Computed values

| formula | symmetry | method | result |
|---|---|---|---|
| Bi4MnSe7 | Cm | HSE06 hybrid DFT | computed least direct gap 1.31 eV |
| Pb3Y2Sn3S12 | Pmc21 | HSE06 hybrid DFT | computed least direct gap 1.42 eV; computed band gap with spin-orbit coupling 1.35 eV; computed least direct gap with spin-orbit coupling 1.38 eV |
| Mg2SnSiN4 | I-42m | GW (G0W0 from r²SCAN) | computed least direct gap 3.58 eV; quasiparticle weight at valence top 0.77; quasiparticle weight at conduction bottom 0.81; computed band gap with spin-orbit coupling 3.05 eV; computed least direct gap with spin-orbit coupling 3.58 eV |
| Na2BaSi4 | Ima2 | HSE06 hybrid DFT | computed least direct gap 1.70 eV; computed band gap with spin-orbit coupling 1.56 eV |
| AuIrS2 | R-3m | HSE06 hybrid DFT | computed least direct gap 2.51 eV; computed band gap with spin-orbit coupling 2.09 eV; computed least direct gap with spin-orbit coupling 2.51 eV |
| Na3VOS3 | Cmc21 | HSE06 hybrid DFT | computed least direct gap 2.97 eV; computed band gap with spin-orbit coupling 2.87 eV |
| Cs2Zn3PuF12 | R-3m | r2SCAN meta-GGA | computed least direct gap 1.07 eV; computed band gap with spin-orbit coupling 1.08 eV |
| Cs2LiRuCl6 | P-3m1 | r²SCAN+rVV10 | computed least direct gap 0.61 eV |
| OsOCl2 | Immm | HSE06 hybrid DFT | computed least direct gap 1.87 eV |
| KInSiF6 | P312 | HSE06 hybrid DFT | computed least direct gap 5.34 eV; computed band gap with spin-orbit coupling 5.27 eV |
| Li4GeTcO6 | C2 | r2SCAN meta-GGA | computed least direct gap 2.06 eV |
| LiInPaCl6 | P-31c | HSE06 hybrid DFT | computed least direct gap 3.40 eV |
| InPuCl4 | C2/c | HSE06 hybrid DFT | computed least direct gap 2.81 eV |
| TiV5(PO4)6 | P1 | r²SCAN+U | computed least direct gap 0.07 eV |
| YbAl3CmO7 | Cmm2 | HSE06 hybrid DFT | computed least direct gap 1.15 eV |
| Sr2RuTaO6 | Fm-3m | HSE06 hybrid DFT | computed least direct gap 1.76 eV |